Relaxed structures from a DFT study of Se on Si's site at the Frank partial of interstitial type in Si (Fd-3m)

They can include metastable forms and reference structures, such as a clean host or a free molecule. Learned potentials proposed many of the starting structures, and made any amorphous part.

The defect in the dipole's cell (SeSi623), relaxed in r2SCAN:
624
Lattice="20.0514 -20.3168 -0.0005 20.2121 20.3168 -0.0013 0 0 15.3992" pbc="T T T"
Si 25.356 -12.389 0.02
Si 18.64 -9.752 0.018
Si 14.105 -9.151 0.002
Si 20.89 -9.008 0.038
Si 14.134 -6.76 0.041
Si 25.564 6.773 0.037
Si 18.805 9.021 0.038
Si 25.593 9.165 0
Si 21.056 9.766 0.016
Si 14.341 12.403 0.021
Si 25.371 -10.045 0.058
Si 27.657 -9.515 0.101
Si 27.653 -7.132 0.117
Si 20.916 -6.657 0.077
Si 29.919 -6.55 0.129
Si 23.195 -5.972 0.098
Si 16.365 -5.89 0.066
Si 23.237 -3.597 0.136
Si 16.382 -3.511 0.117
Si 11.805 -2.805 0.119
Si 18.657 -2.734 0.126
Si 21.033 2.747 0.125
Si 27.878 2.813 0.109
Si 23.309 3.524 0.114
Si 16.451 3.608 0.138
Si 23.331 5.903 0.063
Si 16.497 5.984 0.098
Si 9.776 6.566 0.131
Si 18.776 6.67 0.077
Si 12.04 7.148 0.118
Si 12.038 9.53 0.101
Si 14.324 10.059 0.057
Si 29.932 -4.15 0.172
Si 25.523 -2.889 0.163
Si 18.708 -0.363 0.19
Si 20.981 0.376 0.188
Si 14.165 2.901 0.167
Si 9.757 4.168 0.176
Si 25.512 -0.471 0.272
Si 14.176 0.48 0.279
Si 11.918 -0.291 0.424
Si 27.766 0.307 0.42
Si 8.306 -1.341 1.474
Si 31.374 1.365 1.477
Si 6.018 -1.138 1.6
Si 33.649 1.128 1.649
Si 33.739 -1.127 1.676
Si 5.957 1.124 1.658
Si 3.848 1.956 1.743
Si 22.097 18.344 1.734
Si 19.762 -19.148 1.758
Si 17.554 -15.983 1.84
Si 6.401 -4.776 1.84
Si 8.517 -3.638 1.84
Si 35.85 -1.953 1.751
Si 37.83 1.993 1.758
Si 31.166 3.66 1.835
Si 33.283 4.787 1.843
Si 22.144 16.002 1.836
Si 19.949 19.157 1.755
Si 24.117 -16.06 1.871
Si 19.753 -15.197 1.856
Si 13.062 -13.199 1.863
Si 26.44 -13.25 1.944
Si 19.747 -12.866 1.899
Si 15.246 -12.223 1.888
Si 21.984 -12.141 1.92
Si 15.26 -9.863 1.923
Si 10.806 -9.572 1.886
Si 17.491 -9.013 1.946
Si 10.87 -7.195 1.885
Si 33.333 -4.731 1.903
Si 35.63 -4.252 1.874
Si 6.362 4.741 1.899
Si 28.828 7.203 1.88
Si 22.205 9.026 1.944
Si 28.896 9.578 1.884
Si 24.436 9.877 1.922
Si 17.713 12.157 1.918
Si 24.449 12.236 1.885
Si 19.951 12.878 1.897
Si 26.633 13.214 1.864
Si 13.252 13.259 1.945
Si 19.949 15.209 1.857
Si 28.738 -10.437 2.029
Si 22.004 -9.806 1.96
Si 24.281 -9.181 1.985
Si 30.999 -7.488 2.039
Si 24.303 -6.818 2.019
Si 17.512 -6.651 1.987
Si 26.584 -6.2 2.045
Si 12.979 -6.019 1.969
Si 19.775 -5.881 2.006
Si 12.973 -3.586 2.034
Si 19.808 -3.517 2.047
Si 15.229 -2.727 2.049
Si 24.46 2.738 2.044
Si 19.882 3.53 2.046
Si 26.716 3.597 2.028
Si 19.918 5.893 2.005
Si 26.72 6.031 1.965
Si 13.108 6.213 2.046
Si 22.181 6.664 1.984
Si 15.389 6.831 2.02
Si 8.693 7.501 2.041
Si 15.413 9.194 1.985
Si 17.69 9.821 1.959
Si 10.954 10.448 2.03
Si 26.618 -3.794 2.079
Si 28.897 -3.148 2.134
Si 22.094 -2.791 2.064
Si 22.119 -0.415 2.119
Si 17.569 0.427 2.122
Si 17.595 2.802 2.065
Si 10.792 3.16 2.136
Si 13.07 3.805 2.082
Si 15.306 -0.333 2.176
Si 24.384 0.346 2.171
Si 28.805 -0.71 2.419
Si 10.879 0.722 2.424
Si 8.83 -0.069 3.337
Si 30.854 0.08 3.337
Si 5.044 -1.933 3.547
Si 32.523 -1.588 3.587
Si 2.889 -1.162 3.65
Si 7.155 1.595 3.579
Si 34.654 1.949 3.571
Si 20.766 -18.341 3.69
Si 36.85 -1.144 3.672
Si 2.851 1.152 3.668
Si 36.804 1.168 3.654
Si 18.936 18.351 3.683
Si 20.828 -15.998 3.777
Si 23.046 -15.261 3.798
Si 16.453 -15.219 3.77
Si 16.416 -12.896 3.809
Si 23.074 -12.947 3.842
Si 18.632 -12.094 3.827
Si 11.95 -10.228 3.814
Si 9.718 -6.544 3.8
Si 5.197 -4.223 3.756
Si 9.74 -4.154 3.788
Si 32.242 -3.875 3.822
Si 7.444 3.881 3.82
Si 29.941 4.168 3.787
Si 34.495 4.239 3.756
Si 29.976 6.554 3.797
Si 32.103 7.725 3.793
Si 25.592 9.167 3.85
Si 27.751 10.237 3.811
Si 21.064 12.107 3.826
Si 27.803 12.602 3.794
Si 23.279 12.911 3.807
Si 16.621 12.956 3.842
Si 23.24 15.234 3.767
Si 16.652 15.269 3.801
Si 18.869 16.008 3.776
Si 25.354 -12.391 3.87
Si 25.369 -10.048 3.907
Si 18.639 -9.753 3.868
Si 14.105 -9.154 3.852
Si 20.89 -9.009 3.888
Si 14.132 -6.762 3.891
Si 20.916 -6.658 3.927
Si 23.195 -5.972 3.947
Si 16.365 -5.891 3.916
Si 23.33 5.905 3.913
Si 16.496 5.985 3.948
Si 18.776 6.671 3.926
Si 25.564 6.775 3.887
Si 18.805 9.022 3.887
Si 21.056 9.766 3.866
Si 14.323 10.058 3.908
Si 14.34 12.402 3.871
Si 27.654 -9.519 3.951
Si 27.65 -7.137 3.966
Si 29.914 -6.556 3.979
Si 29.93 -4.16 4.023
Si 23.237 -3.597 3.986
Si 16.381 -3.512 3.966
Si 25.523 -2.889 4.014
Si 11.804 -2.807 3.969
Si 18.657 -2.735 3.976
Si 18.707 -0.364 4.038
Si 20.981 0.377 4.037
Si 21.033 2.749 3.974
Si 27.882 2.817 3.965
Si 14.165 2.9 4.016
Si 23.309 3.525 3.962
Si 16.451 3.609 3.988
Si 9.757 4.168 4.026
Si 9.775 6.565 3.981
Si 12.04 7.147 3.968
Si 12.038 9.529 3.951
Si 25.509 -0.47 4.124
Si 14.176 0.48 4.128
Si 11.917 -0.291 4.274
Si 27.766 0.306 4.268
Si 8.306 -1.342 5.324
Si 31.378 1.356 5.325
Si 6.018 -1.139 5.45
Si 33.734 -1.113 5.512
Si 5.955 1.123 5.51
Si 33.662 1.148 5.467
Si 19.745 -19.148 5.605
Si 35.841 -1.948 5.592
Si 3.845 1.955 5.596
Si 37.81 1.985 5.588
Si 22.095 18.344 5.584
Si 19.948 19.157 5.603
Si 24.116 -16.061 5.72
Si 17.552 -15.989 5.687
Si 19.749 -15.199 5.706
Si 13.062 -13.199 5.717
Si 19.745 -12.868 5.748
Si 15.246 -12.222 5.738
Si 10.805 -9.572 5.741
Si 10.866 -7.196 5.737
Si 6.401 -4.777 5.69
Si 33.331 -4.732 5.748
Si 35.627 -4.248 5.72
Si 8.517 -3.639 5.69
Si 31.169 3.652 5.688
Si 6.361 4.74 5.748
Si 33.285 4.79 5.687
Si 28.829 7.207 5.734
Si 28.894 9.582 5.739
Si 24.448 12.237 5.736
Si 19.95 12.879 5.747
Si 26.633 13.213 5.715
Si 19.948 15.211 5.705
Si 22.143 16.002 5.686
Si 26.439 -13.251 5.794
Si 21.981 -12.143 5.769
Si 15.26 -9.864 5.775
Si 22.003 -9.807 5.81
Si 24.28 -9.183 5.834
Si 17.491 -9.013 5.796
Si 17.512 -6.651 5.837
Si 12.978 -6.022 5.82
Si 26.716 6.033 5.817
Si 22.182 6.664 5.835
Si 22.205 9.026 5.795
Si 15.413 9.194 5.835
Si 17.69 9.818 5.81
Si 24.437 9.878 5.773
Si 17.714 12.153 5.769
Si 13.251 13.259 5.794
Si 28.738 -10.438 5.879
Si 30.999 -7.491 5.888
Si 24.302 -6.819 5.869
Si 26.582 -6.203 5.894
Si 19.775 -5.881 5.856
Si 26.616 -3.796 5.929
Si 12.973 -3.588 5.884
Si 19.808 -3.517 5.897
Si 22.094 -2.789 5.914
Si 15.229 -2.729 5.898
Si 24.46 2.741 5.895
Si 17.594 2.802 5.915
Si 19.881 3.531 5.896
Si 26.714 3.6 5.88
Si 13.07 3.805 5.932
Si 19.918 5.894 5.855
Si 13.108 6.212 5.896
Si 15.388 6.831 5.87
Si 8.692 7.499 5.891
Si 10.953 10.446 5.879
Si 28.894 -3.151 5.981
Si 22.116 -0.414 5.968
Si 15.305 -0.335 6.025
Si 24.379 0.347 6.02
Si 17.569 0.426 5.971
Si 10.792 3.16 5.986
Si 28.801 -0.714 6.265
Si 10.88 0.722 6.274
Si 8.832 -0.07 7.186
Si 30.847 0.077 7.183
Si 5.043 -1.933 7.397
Si 32.522 -1.587 7.425
Si 7.159 1.595 7.427
Si 34.65 1.949 7.409
Si 20.753 -18.342 7.536
Si 2.887 -1.162 7.499
Si 36.848 -1.143 7.511
Si 2.841 1.152 7.519
Si 36.8 1.17 7.5
Si 18.934 18.351 7.531
Si 20.826 -15.999 7.626
Si 23.045 -15.262 7.648
Si 16.452 -15.219 7.616
Si 5.196 -4.223 7.606
Si 9.741 -4.154 7.639
Si 29.94 4.168 7.634
Si 34.494 4.239 7.602
Si 32.102 7.725 7.647
Si 27.803 12.603 7.645
Si 23.239 15.235 7.616
Si 16.652 15.27 7.645
Si 18.868 16.008 7.625
Si 16.415 -12.896 7.658
Si 23.073 -12.948 7.691
Si 25.354 -12.392 7.72
Si 18.632 -12.094 7.676
Si 11.95 -10.228 7.67
Si 18.639 -9.753 7.718
Si 14.105 -9.154 7.704
Si 20.889 -9.009 7.738
Si 14.132 -6.762 7.743
Si 9.719 -6.544 7.654
Si 32.243 -3.874 7.669
Si 7.445 3.882 7.669
Si 29.976 6.556 7.651
Si 25.564 6.774 7.741
Si 18.805 9.022 7.739
Si 25.593 9.167 7.702
Si 21.056 9.766 7.717
Si 27.75 10.239 7.667
Si 21.064 12.107 7.675
Si 14.339 12.404 7.72
Si 23.279 12.912 7.658
Si 16.62 12.957 7.691
Si 25.368 -10.048 7.757
Si 27.654 -9.519 7.801
Si 27.649 -7.138 7.816
Si 20.915 -6.658 7.777
Si 29.914 -6.557 7.827
Si 23.195 -5.972 7.797
Si 16.364 -5.892 7.766
Si 23.236 -3.597 7.836
Si 16.381 -3.512 7.817
Si 11.805 -2.807 7.819
Si 18.657 -2.735 7.826
Si 21.032 2.748 7.825
Si 27.879 2.816 7.815
Si 23.308 3.525 7.813
Si 16.451 3.608 7.837
Si 23.33 5.904 7.764
Si 16.497 5.984 7.798
Si 9.776 6.565 7.831
Si 18.776 6.671 7.777
Si 12.04 7.147 7.818
Si 12.038 9.529 7.801
Si 14.323 10.06 7.758
Si 29.93 -4.16 7.87
Si 25.522 -2.889 7.862
Si 18.706 -0.364 7.888
Si 20.978 0.377 7.886
Si 14.165 2.9 7.866
Si 9.758 4.168 7.876
Si 25.504 -0.469 7.972
Si 14.176 0.479 7.979
Si 11.917 -0.291 8.124
Si 27.757 0.302 8.111
Si 8.307 -1.341 9.173
Si 31.362 1.364 9.169
Si 6.02 -1.138 9.299
Si 33.738 -1.122 9.347
Si 33.643 1.133 9.293
Si 35.847 -1.951 9.432
Si 5.958 1.123 9.356
Si 3.849 1.956 9.439
Si 37.801 1.992 9.432
Si 22.094 18.346 9.434
Si 19.74 -19.146 9.46
Si 17.552 -15.984 9.534
Si 6.401 -4.775 9.54
Si 8.517 -3.638 9.54
Si 31.164 3.66 9.54
Si 33.281 4.788 9.53
Si 22.142 16.003 9.536
Si 19.946 19.158 9.45
Si 24.117 -16.06 9.569
Si 19.751 -15.199 9.555
Si 13.063 -13.199 9.571
Si 26.44 -13.25 9.644
Si 19.745 -12.867 9.597
Si 15.246 -12.223 9.588
Si 21.982 -12.142 9.619
Si 15.26 -9.863 9.627
Si 10.806 -9.571 9.596
Si 17.49 -9.014 9.646
Si 10.87 -7.195 9.589
Si 33.333 -4.727 9.596
Si 35.63 -4.251 9.567
Si 6.362 4.741 9.598
Si 28.825 7.207 9.585
Si 22.206 9.026 9.645
Si 28.897 9.581 9.592
Si 24.437 9.878 9.624
Si 17.713 12.158 9.621
Si 24.449 12.237 9.586
Si 19.95 12.879 9.597
Si 26.633 13.214 9.566
Si 13.251 13.262 9.645
Si 19.947 15.211 9.553
Si 28.738 -10.437 9.729
Si 22.003 -9.807 9.66
Si 24.28 -9.182 9.684
Si 31 -7.489 9.737
Si 24.301 -6.819 9.719
Si 17.512 -6.651 9.687
Si 26.583 -6.202 9.743
Si 12.979 -6.018 9.672
Si 19.774 -5.881 9.706
Si 12.974 -3.586 9.735
Si 19.807 -3.518 9.747
Si 15.229 -2.727 9.749
Si 24.456 2.736 9.744
Si 19.881 3.53 9.746
Si 26.711 3.597 9.73
Si 19.918 5.893 9.705
Si 26.718 6.029 9.669
Si 13.108 6.213 9.746
Si 22.182 6.663 9.686
Si 15.389 6.83 9.72
Si 8.693 7.5 9.74
Si 15.413 9.194 9.684
Si 17.689 9.822 9.662
Si 10.954 10.447 9.729
Si 26.615 -3.796 9.778
Si 28.894 -3.152 9.828
Si 22.093 -2.791 9.764
Si 22.113 -0.415 9.819
Si 17.57 0.427 9.822
Si 17.595 2.802 9.765
Si 10.792 3.16 9.836
Si 13.07 3.805 9.782
Si 15.306 -0.333 9.876
Si 24.374 0.344 9.869
Si 28.783 -0.717 10.109
Si 10.88 0.722 10.124
Si 8.831 -0.069 11.035
Si 30.841 0.071 11.017
Si 5.045 -1.933 11.245
Si 34.705 1.975 11.171
Si 32.521 -1.571 11.261
Si 2.89 -1.162 11.347
Si 7.157 1.596 11.276
Si 20.768 -18.339 11.379
Si 36.854 -1.153 11.351
Si 2.852 1.152 11.364
Si 36.831 1.156 11.362
Si 18.943 18.348 11.383
Si 20.83 -15.996 11.475
Si 23.048 -15.259 11.497
Si 16.459 -15.222 11.468
Si 16.414 -12.897 11.509
Si 23.075 -12.945 11.541
Si 18.632 -12.097 11.526
Si 11.954 -10.228 11.522
Si 9.719 -6.541 11.503
Si 5.197 -4.223 11.456
Si 9.742 -4.152 11.488
Si 32.251 -3.867 11.524
Si 7.445 3.882 11.519
Si 29.92 4.176 11.474
Si 34.49 4.249 11.452
Si 29.976 6.558 11.499
Si 32.101 7.726 11.497
Si 27.75 10.239 11.516
Si 21.065 12.106 11.525
Si 27.805 12.603 11.495
Si 23.279 12.912 11.507
Si 16.62 12.964 11.545
Si 23.24 15.235 11.465
Si 16.649 15.281 11.5
Si 18.87 16.006 11.476
Si 25.356 -12.389 11.569
Si 25.371 -10.045 11.607
Si 18.638 -9.755 11.568
Si 14.105 -9.15 11.554
Si 20.889 -9.01 11.588
Si 14.134 -6.759 11.593
Si 20.914 -6.659 11.627
Si 23.194 -5.974 11.647
Si 16.365 -5.89 11.616
Si 23.33 5.903 11.614
Si 16.497 5.984 11.648
Si 18.776 6.67 11.627
Si 25.563 6.772 11.59
Si 18.805 9.021 11.588
Si 25.594 9.165 11.551
Si 21.056 9.765 11.566
Si 14.324 10.058 11.607
Si 14.341 12.402 11.568
Si 27.657 -9.515 11.65
Si 27.653 -7.132 11.665
Si 29.919 -6.551 11.676
Si 29.934 -4.151 11.721
Si 23.235 -3.6 11.686
Si 16.382 -3.511 11.667
Si 25.519 -2.892 11.712
Si 11.805 -2.804 11.669
Si 18.657 -2.735 11.676
Si 18.707 -0.364 11.74
Si 20.98 0.376 11.738
Si 21.032 2.747 11.674
Si 27.879 2.815 11.667
Si 14.166 2.901 11.716
Si 23.308 3.523 11.663
Si 16.452 3.609 11.688
Si 9.758 4.168 11.726
Si 9.776 6.565 11.68
Si 12.04 7.147 11.668
Si 12.039 9.53 11.651
Si 25.498 -0.476 11.817
Si 14.177 0.481 11.829
Si 11.918 -0.29 11.974
Si 27.753 0.311 11.959
Si 8.307 -1.341 13.023
Si 31.24 1.333 13.015
Si 6.019 -1.138 13.149
Si 33.709 -1.184 13.211
Si 5.958 1.124 13.207
Se 33.697 1.174 13.194
Si 19.765 -19.147 13.302
Si 35.863 -1.921 13.291
Si 3.848 1.957 13.29
Si 37.835 1.997 13.283
Si 22.099 18.344 13.282
Si 19.952 19.158 13.301
Si 24.117 -16.06 13.419
Si 17.559 -15.98 13.387
Si 19.758 -15.196 13.405
Si 13.067 -13.202 13.418
Si 19.748 -12.865 13.447
Si 15.248 -12.222 13.437
Si 10.802 -9.565 13.44
Si 10.871 -7.192 13.436
Si 6.402 -4.775 13.39
Si 33.333 -4.733 13.448
Si 35.623 -4.231 13.421
Si 8.517 -3.637 13.39
Si 31.152 3.65 13.369
Si 6.363 4.742 13.447
Si 33.276 4.774 13.383
Si 28.825 7.209 13.433
Si 28.899 9.582 13.439
Si 24.449 12.236 13.435
Si 19.951 12.877 13.446
Si 26.633 13.214 13.415
Si 19.949 15.209 13.404
Si 22.144 16.002 13.385
Si 26.441 -13.249 13.494
Si 21.985 -12.14 13.469
Si 15.261 -9.862 13.474
Si 22.005 -9.805 13.51
Si 24.283 -9.18 13.534
Si 17.491 -9.013 13.496
Si 17.513 -6.65 13.537
Si 12.979 -6.016 13.52
Si 26.718 6.027 13.516
Si 22.181 6.663 13.535
Si 22.206 9.026 13.494
Si 15.413 9.194 13.534
Si 17.69 9.819 13.51
Si 24.437 9.877 13.472
Si 17.714 12.155 13.468
Si 13.254 13.256 13.492
Si 28.739 -10.435 13.579
Si 31 -7.487 13.587
Si 24.305 -6.816 13.568
Si 26.587 -6.197 13.594
Si 19.774 -5.881 13.555
Si 26.619 -3.79 13.628
Si 12.975 -3.584 13.584
Si 19.807 -3.517 13.596
Si 22.093 -2.791 13.614
Si 15.23 -2.726 13.598
Si 24.459 2.737 13.594
Si 17.595 2.803 13.615
Si 19.882 3.53 13.596
Si 26.709 3.597 13.579
Si 13.07 3.806 13.632
Si 19.918 5.893 13.554
Si 13.108 6.213 13.596
Si 15.389 6.83 13.57
Si 8.693 7.502 13.59
Si 10.955 10.449 13.579
Si 28.9 -3.141 13.678
Si 22.117 -0.417 13.669
Si 15.306 -0.333 13.726
Si 24.381 0.344 13.72
Si 17.57 0.427 13.672
Si 10.792 3.16 13.686
Si 28.799 -0.698 13.953
Si 10.88 0.722 13.974
Si 8.831 -0.069 14.886
Si 30.85 0.071 14.905
Si 5.044 -1.933 15.096
Si 7.157 1.596 15.127
Si 20.767 -18.339 15.235
Si 32.522 -1.584 15.155
Si 2.89 -1.162 15.199
Si 36.86 -1.158 15.231
Si 36.884 1.149 15.203
Si 2.852 1.153 15.216
Si 18.948 18.344 15.23
Si 20.83 -15.996 15.327
Si 23.048 -15.259 15.348
Si 16.463 -15.216 15.316
Si 5.197 -4.223 15.305
Si 9.742 -4.152 15.337
Si 34.772 1.976 15.268
Si 29.936 4.162 15.33
Si 34.496 4.254 15.302
Si 29.982 6.553 15.342
Si 32.1 7.726 15.342
Si 27.804 12.603 15.343
Si 23.241 15.234 15.316
Si 16.651 15.279 15.347
Si 18.873 16.003 15.325
Si 16.418 -12.892 15.358
Si 23.075 -12.945 15.391
Si 18.635 -12.094 15.377
Si 11.953 -10.228 15.36
Si 9.719 -6.541 15.35
Si 32.251 -3.88 15.367
Si 7.445 3.882 15.369
Si 27.749 10.239 15.362
Si 21.065 12.107 15.375
Si 23.28 12.911 15.356
Si 16.62 12.962 15.387
